Computed values

Compound  Symmetry  Case  Theory  Remark  Result
Mo₂O₈Zr  C2/m  V_{O}  the study of a defect in HSE06 (with r²SCAN+rVV10's lattice and size correction)  -  HSE06 energy separation between the deepest anion vacancy level and the nearer band edge 0.92 eV
Pb2ZrTiO6  I4mm  O vacancy  the study of a defect in HSE06 (with r²SCAN's lattice and size correction)  -  HSE06 energy separation between the deepest anion vacancy level and the nearer band edge 0.52 eV; EC − ED (HSE06) 0.52 eV
HgCdTeSe  R3m  Se vacancy  the study of a defect in HSE06 (with r²SCAN+rVV10's lattice and size correction)  -  HSE06 energy separation between the deepest anion vacancy level and the nearer band edge 0.15 eV; EC − ED (HSE06) 0.15 eV
skippenite (Bi2TeSe2)  R-3m  Se vacancy  the study of a defect in HSE06 (with r²SCAN+rVV10's lattice and size correction)  -  HSE06 energy separation between the deepest anion vacancy level and the nearer band edge 0.25 eV; EC − ED (HSE06) 0.25 eV
Bi2Ge2S5  P-3m1  S vacancy  a hydrogen-like model (on r²SCAN+rVV10's band mass)  a hydrogen-like estimate  HSE06 energy separation between the deepest anion vacancy level and the nearer band edge 0.00 eV; EC − ED (HSE06) 0.00 eV